formula, space group, method, remark, result
HgZn2Se3, No. 9, r2SCAN+rVV10, -, "lattice contribution to the thermal conductivity along b at 300 K (Boltzmann transport, r2SCAN meta-GGA) 1.23 W/m-K; κ_L along c at 300 K (r2SCAN-BTE) 1.64 W/m-K; cutoff MFP giving half of the total lattice thermal conductivity at 300 K by the BTE with the r2SCAN meta-GGA 23.1 nm; average lattice thermal conductivity κ_L at 300 K without isotope scattering (Boltzmann transport equation, r2SCAN) 1.46 W/m-K; τ_4ph⁻¹/τ_tot⁻¹ for heat-carrying modes (r2SCAN-BTE, T = 300 K) 27.6 %; max. principal κ_L (300 K, BTE, r2SCAN) 1.64 W/m-K"
InAsTe3, No. 11, r2SCAN+rVV10, without scattering by electrons, "lattice contribution to the thermal conductivity along b at 300 K (Boltzmann transport, r2SCAN meta-GGA) 1.60 W/m-K; κ_L along c at 300 K (r2SCAN-BTE) 0.48 W/m-K; highest directional κ_L at 300 K (r2SCAN+vdW) 1.6 W/m-K"